Formula, Symmetry, System, Functional, Remark, Result, observed
CaZrO3, P4mm, -, MACE-MPA-0 (machine-learned potential), doubtful: it relaxed to a cell whose proportions differ from the given one's by over 8%, lowest ω_opt(Γ) (< 0 if imaginary) 53.99 cm-1, -
cubic ZrO2, -, at a pressure of 12 GPa, rigid-ion Morse (force field), -, lowest ω_opt(Γ) (< 0 if imaginary) 484.3 cm-1, -
BaSrHf2O6, P4/mmm, +1% [110] uniaxial strain, PBE, "doubtful: the cells may differ in a second way, such as a distortion that only some of them made, so their differences needn't come from the stated change", "harmonic average of the effective mass of holes over crystal directions 1.274 m₀; E(ε) − E(0) -0.655 meV per atom; σ (uniaxial, tension positive) 2.733 GPa", -
WTiC2, Pmm2, -, PET-MAD-S 1.6 (machine-learned potential), -, shear modulus (VRH average) 171.0 GPa; Young's modulus (Voigt–Reuss–Hill average) 424.2 GPa; isotropic Poisson ratio (VRH) 0.240; polycrystalline longitudinal sound velocity 7.045 km s⁻¹; transverse elastic wave velocity in the polycrystal 4.120 km s⁻¹; θD from the mean sound velocity 620.5 K, -
LaYO3, P-3m1, "+1% biaxial strain in the (10-10) plane, other dimensions held", MACE-MPA-0 (machine-learned potential), -, E(ε) − E(0) 2.313 meV per atom; average in-plane stress (tensile positive) 2.386 GPa, -
Be12Co, I4/mmm, -1.5% biaxial (001) strain at constant perpendicular cell length, PBEsol, -, DOS near EF (about ±0.4 eV) 0.165 states/eV per atom; E(ε) − E(0) 4.373 meV per atom; average in-plane stress (tensile positive) -5.926 GPa, -
TiCu, P-6m2, -, EAM (force field), doubtful: it relaxed to a cell whose proportions differ from the given one's by over 8%, shear modulus (VRH average) 33.44 GPa; Young's modulus (Voigt–Reuss–Hill average) 89.95 GPa; elastic stiffness coefficient c11 137.1 GPa; elastic stiffness coefficient c12 93.71 GPa; elastic stiffness coefficient c13 55.78 GPa; elastic stiffness coefficient c33 184.5 GPa, TiCu (amorphous): Young's modulus = 98.6 GPa (metallic glass)
InGa2AlSe6, R3, -, PW91, "doubtful: the k-mesh, or the interpolation on it, may be too coarse", DOS near EF (about ±0.2 eV) 0.013 states/eV per atom, -
defect chalcopyrite ZnGa2Se4, -, +1% biaxial strain parallel to (001), PBE, -, harmonic average of the effective mass of holes over crystal directions 0.312 m₀; E(ε) − E(0) 0.702 meV per atom; average in-plane stress (tensile positive) 0.525 GPa, -
ordered ZnS0.5Se0.5, P-4m2, -, Stillinger-Weber (force field), -, shear modulus (VRH average) 35.23 GPa; Young's modulus (Voigt–Reuss–Hill average) 92.76 GPa; ΔE (vs. Cm phase) 1.41 meV per atom, -
ordered Sc0.75Al0.25N, R-3m, -, PBE0, -, computed energy band gap 1.92 eV, -
Mg5Co9Sb7, P-6, -, PBEsol, -, ρ_calc 7.232 g/cc; mean nearest-neighbour distance 2.551 Å; lattice constant a 10.01 Å; lattice parameter c 3.982 Å; average Sb-site bond length (9 nearest neighbors) 2.682 Å, -